Formula; Symmetry; System; Method; Remark; Result
Cd2HgS2Te; Cm, No. 8; at 1 GPa; HSE06; -; computed band gap 0.95 eV
Mg2SSe4Zn3; R3m, No. 160; -; r2SCAN; -; formation energy -1.12 eV per atom
Ba2Ni3Pt; R-3m, No. 166; -2% uniaxial strain along [0001]; BEEF-vdW; -; density of states within about 0.2 eV of the Fermi level 0.427 states/eV per atom
Mo3O12W; Cm, No. 8; +1% biaxial strain in the (001) plane; rev-vdW-DF2; doubtful; electron effective mass 0.96 electron masses
CuP4Pd3Sr2; P-4m2, No. 115; on the lattice of Sr2CuNi3P4; HSE06; -; computed band gap 0.00 eV
CdMgO2; Cmc21, No. 36; -; TPSSh; -; computed band gap 1.46 eV
HgMn5S4Se2; P3m1, No. 156; -; r2SCAN; -; formation energy -0.86 eV per atom
As3MnNi4Y2; P-4m2, No. 115; -; MS1; -; magnetic moment 0.40 μB per atom